Calculated properties

We ran VASP (r2SCAN) on GaP doped with magnesium to a concentration of 1.2×10¹⁵ cm⁻³ at a strain of +0.52% (remark: the next with an even envelope) and found that its spacing to the next energy level is 30.0 meV. When GaP with 5×10¹⁶ cm⁻³ Cd at +0.39% strain is calculated with VASP (PBEsol) (remark: the next with an even envelope), the spacing to the next energy level is 20.2 meV. When Cd-doped InP (1×10¹⁵ cm⁻³) is calculated with VASP (r2SCAN) (remark: the next with an even envelope), the spacing to the next energy level is 0 meV. When −0.25%-strained Si containing 3×10¹⁶ Al atoms/cm³ is calculated with VASP (r2SCAN) (remark: the next with an even envelope), the spacing to the next energy level is 11.2 meV. When InP doped with silicon to a concentration of 1.2×10¹⁵ cm⁻³ at a strain of +0.52% is calculated with VASP (r2SCAN) (remark: the next with an even envelope), the spacing to the next energy level is 25.1 meV. We ran effective-mass theory with HSE06 parameters and dopant level on GaAs doped with Ge to 2.2×10¹³ cm⁻³ at a strain of +0.6% (remark: the next with an even envelope) and found that its spacing to the next energy level is 20.1 meV. When Be-doped InP (2×10¹⁴ cm⁻³) under +0.6% strain is calculated with effective-mass theory with HSE06 parameters and dopant level (remark: the next with an even envelope), the spacing to the next energy level is 25.1 meV. When Ga-doped Si (1.5×10¹³ cm⁻³) under +0.42% strain is calculated with VASP (PBEsol) (remark: the next with an even envelope), the spacing to the next energy level is 28.3 meV.